{"formula": "BaPbTi2O6", "sg": "Amm2", "xc": "r2SCAN", "atomic volume [Å3/atom]": 12.8}